Simulation summary

r²SCAN run on V7P4 (C2/m) finished: plasma frequency = 2.42 eV, root-mean-square Fermi velocity = 1.97 ×10⁵ m/s, product of resistivity and mean free path = 17.6 ×10⁻¹⁶ Ω m², ħω_p,min = 2.15 eV, largest principal value of ω_p = 2.77 eV, best-axis ρλ = 13.8 ×10⁻¹⁶ Ω m²
r²SCAN run on CeZrTaN3 (P21/m) finished: plasma frequency = 1.73 eV, root-mean-square Fermi velocity = 2.17 ×10⁵ m/s, product of resistivity and mean free path = 37.6 ×10⁻¹⁶ Ω m², ħω_p,min = 1.56 eV, largest principal value of ω_p = 1.83 eV, best-axis ρλ = 34.7 ×10⁻¹⁶ Ω m²
r2SCAN+rVV10 run on cubic U3Bi4 (I-43d) finished: plasma frequency = 1.39 eV, root-mean-square Fermi velocity = 1.71 ×10⁵ m/s, product of resistivity and mean free path = 48.8 ×10⁻¹⁶ Ω m²
r²SCAN run on monoclinic Ce5AmN6 (C2/m) finished: plasma frequency = 1.39 eV, root-mean-square Fermi velocity = 1.23 ×10⁵ m/s, product of resistivity and mean free path = 34.9 ×10⁻¹⁶ Ω m², ħω_p,min = 0.93 eV, largest principal value of ω_p = 1.58 eV, best-axis ρλ = 27.6 ×10⁻¹⁶ Ω m²
r²SCAN run on monoclinic Au4Zn5Al (C2/m) finished: plasma frequency = 7.59 eV, root-mean-square Fermi velocity = 12.3 ×10⁵ m/s, product of resistivity and mean free path = 11.1 ×10⁻¹⁶ Ω m², ħω_p,min = 6.78 eV, largest principal value of ω_p = 8.07 eV, best-axis ρλ = 9.98 ×10⁻¹⁶ Ω m²
r²SCAN run on hexagonal Ag3Au3In (P63/m) finished: plasma frequency = 6.39 eV, root-mean-square Fermi velocity = 10.6 ×10⁵ m/s, product of resistivity and mean free path = 13.4 ×10⁻¹⁶ Ω m², ħω_p,min = 5.71 eV, largest principal value of ω_p = 7.57 eV, best-axis ρλ = 9.85 ×10⁻¹⁶ Ω m²
r²SCAN run on tetragonal Pd12PtIn3 (P4/mmm) finished: plasma frequency = 3.62 eV, root-mean-square Fermi velocity = 2.98 ×10⁵ m/s, product of resistivity and mean free path = 13.8 ×10⁻¹⁶ Ω m², ħω_p,min = 2.91 eV, largest principal value of ω_p = 3.93 eV, best-axis ρλ = 11.9 ×10⁻¹⁶ Ω m²
r²SCAN run on tetragonal ScPd5Al (P4/mmm) finished: plasma frequency = 4.32 eV, root-mean-square Fermi velocity = 5.82 ×10⁵ m/s, product of resistivity and mean free path = 16.4 ×10⁻¹⁶ Ω m², ħω_p,min = 4.27 eV, largest principal value of ω_p = 4.35 eV, best-axis ρλ = 15.6 ×10⁻¹⁶ Ω m²
r²SCAN run on tetragonal CmSi2 (I41/amd) finished: plasma frequency = 3.91 eV, root-mean-square Fermi velocity = 5.14 ×10⁵ m/s, product of resistivity and mean free path = 17.6 ×10⁻¹⁶ Ω m², ħω_p,min = 3.69 eV, largest principal value of ω_p = 4.31 eV, best-axis ρλ = 14.8 ×10⁻¹⁶ Ω m²
r²SCAN run on orthorhombic MnFe14Ir (Cmmm) finished: plasma frequency = 4.76 eV, root-mean-square Fermi velocity = 4.35 ×10⁵ m/s, product of resistivity and mean free path = 12.0 ×10⁻¹⁶ Ω m², ħω_p,min = 4.68 eV, largest principal value of ω_p = 4.84 eV, best-axis ρλ = 10.6 ×10⁻¹⁶ Ω m²
r²SCAN run on triclinic SrLa4Co2 (P-1) finished: plasma frequency = 1.65 eV, root-mean-square Fermi velocity = 2.30 ×10⁵ m/s, product of resistivity and mean free path = 44.9 ×10⁻¹⁶ Ω m², ħω_p,min = 1.38 eV, largest principal value of ω_p = 1.92 eV, best-axis ρλ = 33.8 ×10⁻¹⁶ Ω m²
r²SCAN run on tetragonal Ti2NiB2 (P4/mbm) finished: plasma frequency = 2.66 eV, root-mean-square Fermi velocity = 2.25 ×10⁵ m/s, product of resistivity and mean free path = 17.1 ×10⁻¹⁶ Ω m², ħω_p,min = 2.34 eV, largest principal value of ω_p = 3.21 eV, best-axis ρλ = 12.9 ×10⁻¹⁶ Ω m²
r²SCAN run on tetragonal MgIrIn (P42/mmc) finished: plasma frequency = 6.16 eV, root-mean-square Fermi velocity = 9.88 ×10⁵ m/s, product of resistivity and mean free path = 13.1 ×10⁻¹⁶ Ω m², ħω_p,min = 4.49 eV, largest principal value of ω_p = 6.84 eV, best-axis ρλ = 10.8 ×10⁻¹⁶ Ω m²
r²SCAN run on tetragonal SrPt2O4 (I41/a) finished: plasma frequency = 2.22 eV, root-mean-square Fermi velocity = 2.29 ×10⁵ m/s, product of resistivity and mean free path = 25.1 ×10⁻¹⁶ Ω m², ħω_p,min = 1.94 eV, largest principal value of ω_p = 2.34 eV, best-axis ρλ = 24.5 ×10⁻¹⁶ Ω m²
r²SCAN run on hexagonal BaCaPd4Sn2 (P-6m2) finished: plasma frequency = 5.07 eV, root-mean-square Fermi velocity = 6.52 ×10⁵ m/s, product of resistivity and mean free path = 13.6 ×10⁻¹⁶ Ω m², ħω_p,min = 1.76 eV, largest principal value of ω_p = 6.08 eV, best-axis ρλ = 9.74 ×10⁻¹⁶ Ω m²
r²SCAN run on hexagonal La3Ni3Sn (P63/m) finished: plasma frequency = 2.87 eV, root-mean-square Fermi velocity = 3.78 ×10⁵ m/s, product of resistivity and mean free path = 24.2 ×10⁻¹⁶ Ω m², ħω_p,min = 1.57 eV, largest principal value of ω_p = 4.45 eV, best-axis ρλ = 10.4 ×10⁻¹⁶ Ω m²
r²SCAN run on monoclinic LaPt3Ga6 (P21/m) finished: plasma frequency = 4.01 eV, root-mean-square Fermi velocity = 5.84 ×10⁵ m/s, product of resistivity and mean free path = 19.1 ×10⁻¹⁶ Ω m², ħω_p,min = 2.39 eV, largest principal value of ω_p = 5.62 eV, best-axis ρλ = 10.0 ×10⁻¹⁶ Ω m²
r2SCAN+rVV10 run on rhombohedral CuMnTeSe (R3m) finished: plasma frequency = 2.75 eV, root-mean-square Fermi velocity = 3.99 ×10⁵ m/s, product of resistivity and mean free path = 28.1 ×10⁻¹⁶ Ω m², ħω_p,min = 2.13 eV, largest principal value of ω_p = 3.02 eV, best-axis ρλ = 23.6 ×10⁻¹⁶ Ω m²
r²SCAN run on Hf6AuAl2 (P-62m) finished: plasma frequency = 4.00 eV, root-mean-square Fermi velocity = 4.39 ×10⁵ m/s, product of resistivity and mean free path = 13.9 ×10⁻¹⁶ Ω m², ħω_p,min = 1.80 eV, largest principal value of ω_p = 6.44 eV, best-axis ρλ = 5.60 ×10⁻¹⁶ Ω m²
r²SCAN run on monoclinic Fe2Pd8Sn (C2/m) finished: plasma frequency = 4.05 eV, root-mean-square Fermi velocity = 4.33 ×10⁵ m/s, product of resistivity and mean free path = 15.9 ×10⁻¹⁶ Ω m², ħω_p,min = 3.85 eV, largest principal value of ω_p = 4.42 eV, best-axis ρλ = 15.2 ×10⁻¹⁶ Ω m²
r²SCAN run on Mo3Ru (Pm-3n) finished: plasma frequency = 5.04 eV, root-mean-square Fermi velocity = 3.85 ×10⁵ m/s, product of resistivity and mean free path = 7.92 ×10⁻¹⁶ Ω m²
r²SCAN run on tetragonal La4Cu (I4/m) finished: plasma frequency = 3.03 eV, root-mean-square Fermi velocity = 3.39 ×10⁵ m/s, product of resistivity and mean free path = 19.3 ×10⁻¹⁶ Ω m², ħω_p,min = 3.00 eV, largest principal value of ω_p = 3.08 eV, best-axis ρλ = 18.7 ×10⁻¹⁶ Ω m²
r²SCAN run on Ca2Ir4AlGe3 (P-4m2) finished: plasma frequency = 3.97 eV, root-mean-square Fermi velocity = 5.30 ×10⁵ m/s, product of resistivity and mean free path = 17.2 ×10⁻¹⁶ Ω m², ħω_p,min = 2.93 eV, largest principal value of ω_p = 4.40 eV, best-axis ρλ = 14.1 ×10⁻¹⁶ Ω m²
r²SCAN run on orthorhombic Ca4Al (Ibam) finished: plasma frequency = 3.36 eV, root-mean-square Fermi velocity = 4.01 ×10⁵ m/s, product of resistivity and mean free path = 19.4 ×10⁻¹⁶ Ω m², ħω_p,min = 2.47 eV, largest principal value of ω_p = 4.13 eV, best-axis ρλ = 13.9 ×10⁻¹⁶ Ω m²